Computed values

| compound | space group | method | computed bandgap energy [eV] | lab value |
|---|---|---|---|---|
| alpha-arsenic(II) sulfide | - | HSE06 hybrid DFT | 2.54 | optical gap 2.4 eV (realgar, photoconductivity) |
| V7SiO20 | P-1 | r²SCANh | 1.81 | - |
| Ba3Sn(PF6)8 | Amm2 | HSE06+D3 | 7.55 | - |
| InZn4AsSe4 | R3m | HSE06 hybrid DFT | 1.13 | - |